Calculated properties

With r²SCAN, we obtain for Ba3GeTe4 (P4/mmm) an energy of formation of -1.45 eV per atom.
With WC, we obtain for PdNiTa (Pmmn) (remark: doubtful: it includes the strain energy of another functional's geometry) an energy of formation of -0.39 eV per atom.
With GGA-PBEsol, we obtain for Ni3Al3Co2 (Pm) an energy of formation of -0.39 eV per atom.
Calculations on HgEu (Pm-3m) (Pnma symmetry before optimization) with r²SCAN yield an energy of formation of -0.64 eV per atom.
With optB88-vdW, we obtain for BiIrO4 (C2/c) (remark: doubtful: it includes the strain energy of another functional's geometry) an energy of formation of -1.16 eV per atom.
Calculations on BaSrHgPb (F-43m) with r²SCAN yield an energy of formation of -0.74 eV per atom.
Calculations on phosphoryl tribromide (Pmn2_1) with MACE-MPA-0+D3(BJ) (machine-learned potential) yield an energy of formation of -1.06 eV per atom. Experimentally, POBr3 (Pnma) has a formation enthalpy of -114.6 kcal/mol (relative to white phosphorus).
With RPA@r2SCAN, we obtain for LaBaPSe (R3m) an energy of formation of -1.93 eV per atom.
Calculations on Y2LaCaTe4 (Imma) (ordering with Imma symmetry, 46% of pairs unlike) with GGA-PBEsol yield an energy of formation of -1.50 eV per atom.
Calculations on HgMgS2 (P3m1) with r²SCAN yield an energy of formation of -0.94 eV per atom.
With r²SCAN, we obtain for Hf3NiCoSi4 (Cm) an energy of formation of -0.75 eV per atom.
With r²SCAN, we obtain for Cu4PdCa5 (P4/mmm) an energy of formation of -0.13 eV per atom.
With HSE06, we obtain for Ag4Mg5Al (P4/mmm) (remark: doubtful: it includes the strain energy of another functional's geometry) an energy of formation of -0.16 eV per atom.
Calculations on Cr3Ta3Ge2 (R32) with r²SCAN yield an energy of formation of -0.03 eV per atom.
With rMS-RPBEl, we obtain for AlCu2Co2Rh (Imm2) (remark: doubtful: it includes the strain energy of another functional's geometry) an energy of formation of -0.05 eV per atom.
With WC, we obtain for In2SnTe (I-42d) (remark: doubtful: it includes the strain energy of another functional's geometry) an energy of formation of -0.10 eV per atom.
Calculations on CuAgPS4 (I-4) with GGA-PBEsol yield an energy of formation of -0.21 eV per atom.
With GGA-PBEsol, we obtain for Co7Ag2Ru3 (P3m1) an energy of formation of 0.23 eV per atom.
Calculations on C8H4Cr2O8P2 (Cmce) with mBEEF (remark: doubtful: it includes the strain energy of another functional's geometry) yield an energy of formation of -0.65 eV per atom.
Calculations on Cr3V3Ge2 (Pmm2) with LAK (remark: doubtful: it includes the strain energy of another functional's geometry) yield an energy of formation of -0.04 eV per atom.
With HSE06, we obtain for AgNiCo2 (P2_1/m) (remark: doubtful: the cell isn't fully relaxed) an energy of formation of 0.09 eV per atom.
With GGA-PBEsol, we obtain for TaNbAsBi (Cm) an energy of formation of -0.15 eV per atom.
With SevenNet-0 (machine-learned potential), we obtain for RhHgF6 (R-3) an energy of formation of -1.43 eV per atom.
With rVV10, we obtain for HfSnSeTe3 (Pm) an energy of formation of -0.50 eV per atom.